When Na2FePdO4 (P2/m, no. 10) is calculated with r²SCAN+U, the principal component of the electric field gradient at the iron site is -6.00 ×10²¹ V/m² and the EFG asymmetry (Fe) is 0.54. When h-WO3 (P63/mcm, no. 193) is calculated with r²SCAN, the principal component of the electric field gradient at the tungsten site is 22.0 ×10²¹ V/m² and the EFG asymmetry (W) is 0.13.